Compound; Symmetry; System; Theory; Result; expt.
Al2Si34C35O; Amm2; -; the study of doping limits (r²SCAN, against HSE06's band edges); "p-type dopability limit above the valence band edge 0.79 eV; n-type doping limit below the conduction band minimum 0.21 eV; doping limit (lesser of n-type and p-type) 0.21 eV"; -
Ti2W2AlC3; P6_3/mmc; -; DFT (PBEsol); "modulus of rigidity 155 GPa; elastic modulus (E) 387 GPa"; -
Ti30WMo6N39; P-31m; -; r2SCAN meta-GGA; volume 9.7 Å^3/atom; -
CsPt4Si4; I4/m; -; r2SCAN meta-GGA; "modulus of rigidity 60 GPa; elastic modulus (E) 156 GPa"; -
Li10Ca2O7; P-3m1; -; r2SCAN meta-GGA; net magnetic moment μ 0.00 Bohr magnetons per atom; -
In2Ge2O7; C2/m; no spin; r2SCAN meta-GGA; formation energy -1.83 eV per atom; -
Nb(SeO3)F3; P3; -; r²SCAN+rVV10; volume 14.1 Å^3/atom; -
(001) alpha-V2O5 surface; Pmmn; -; HSE06, with the vacuum from r²SCAN+rVV10; "HSE06 depth of the valence band maximum below the vacuum level 9.64 eV; electron affinity (EA) from the HSE06 hybrid functional 6.37 eV"; V2O5 (Pmmn): electron affinity 6.46 eV
Al7As5Se3; Pmc21; -; HSE06 hybrid DFT; theoretical band gap 2.74 eV; -
NbO2; P2_1/c; -; r2SCAN meta-GGA; "modulus of rigidity 96.7 GPa; elastic modulus (E) 254 GPa"; NbO2 (tetragonal, I41/a): shear modulus 97.19 GPa (296 K, Hill average from single-crystal constants, ultrasonic pulse)
MgBePtO4; Pnma; -; r2SCAN meta-GGA; compression modulus 165 GPa; -
W2Pt4Cu; I4/mmm; -; r2SCAN meta-GGA; theoretical band gap 0.00 eV; -